1. amorphous In-Ga-Zn oxide (In:Ga:Zn = 3:1:2), O atom (bonded to 3 In; 3.22 Å from the defect) at interstitial H (charge -1; as H on metal; nearest metals Zn at 1.7 Å, In at 1.8 Å, In at 2.8 Å, In at 2.8 Å and Ga at 3.4 Å): HSE06 on r2SCAN geometries (remark: such values missed their lab check; a learned potential made the glass; usually not the lowest form at this charge) ¹⁷O quadrupolar coupling constant C_Q 4.87 MHz
2. In-Zn-O in the amorphous phase (In:Zn at. ratio 5:1), O atom (bonded to 3 In and 1 Zn; to 3 In without the defect; 2.70 Å from the defect) at an O vacancy (charge +2; the missing O was bonded to 2 In and 2 Zn; nearest metals Zn at 2.3 Å, In at 2.4 Å, In at 2.4 Å, Zn at 2.7 Å and In at 3.8 Å): LAK on r2SCAN geometries (remark: such values missed their lab check; a learned potential made the glass) ¹⁷O quadrupolar coupling constant C_Q -2.27 MHz
3. aqueous conversion of [Cu(C2H4NO2)3]⁻ (square pyramidal, doublet, ligand bound by 3 amine N and 2 carboxyl O) to [Cu(C2H4NO2)3(H2O)]⁻ (square pyramidal, doublet, ligand bound by 3 amine N and 1 carboxyl O), balanced by liquid water; ligand, in any protonation state: glycinate: ωB97M-V/SMD//B3LYP-D4 with 12 explicit outer waters and a learned potential's vibrations (remark: not checked against measurements; unsure by about 10 kJ/mol) ΔG° at 25 °C 24.0 kJ/mol
4. SiH3N(CH3)2 adsorbed on the Ni/Si-terminated (111) surface of NiSi at an acetylacetonate precoverage of 1.9 nm⁻², 1.54 nm² cell, acac: acetylacetonate: rev-vdW-DF2 (remark: this method missed its lab check on clean surfaces; an adsorbed state may be short-lived) ΔE_ads (negative for stable adsorption) -0.48 eV